First-principles data

According to DFT (PBEsol), Ni substitutional for Al at the θ-CuAl2 (211) twin boundary (1 solute atom per 0.74 nm²) (remark: not checked against measurements) has a segregation energy at the most stable site, relative to a substitutional site in bulk CuAl2 (negative = favorable segregation) of -0.78 eV.
According to r2SCAN+rVV10, Mn substituting for Al at the coincidence interface of Al-terminated θ-CuAl2(001) with two sheets of graphene (substitution at the most open Al site, coverage one solute per 1.08 nm², 3:20 surface-cell coincidence, twist 15°, graphene strained 3.5%/-0.4%) (remark: not checked against measurements; an idealized interface, with no sites tried inside the graphene) has a segregation energy E_seg (zero: solute substituting in bulk CuAl2, negative: bound) of 0.14 eV.
According to DFT (PBEsol), Ti substituting for Cu at the coincidence interface of Al-terminated θ-CuAl2(001) with Ti(0001) (one solute atom per 1.08 nm², matched at 3:15 surface cells, rotated by 15°, Ti strained by 0.1% and -3.6%) (remark: not checked against measurements; an idealized interface, with no sites tried inside the Ti; the partner has distorted; the interface was relaxed in a higher electronic state; the solute relaxes over 1 Å off that site) has a segregation energy at the most stable site, relative to a substitutional site in bulk CuAl2 (negative = favorable segregation) of -1.04 eV.